Simulation summary

Q: What does HSE06-D3(BJ)//r²SCAN+rVV10 give for the reaction O-H* + HfCp(OMe)3 → O-Hf(C5H5)(OMe)2* + MeOH (HfCp(OMe)3 = (cyclopentadienyl)trimethoxohafnium) at a full inhibitor layer of acetic acid (bound by AcOH + OH* → C2H3O2* + H2O; 6.7 per nm²), less one molecule per cell, on non-crystalline HfO2 with 6.7 surface OH groups per square nanometer (surface cell area 1.19 nm²) (remark: not checked against measurements; a spectator ligand has slipped on or left its metal; an unconfirmed saddle; one patch of a glass that a learned potential made; other bonds change too)?
A: The transition-state energy (relative to the separated reactants) is 0.07 eV, the activation barrier (from the adsorbed state) is 0.90 eV and the shift of the transition-state energy by the inhibitor (inhibited less uninhibited surface, each at its best site) is 2.00 eV.